Compound & Symmetry & Method & Lowest q = 0 optical phonon frequency ν_opt (minus sign if imaginary) [cm^-1] \\
\hline
tetragonal Mg2HgSn2S5 & I4/mmm, #139 & SevenNet-0 (machine-learned potential) & -29.79 \\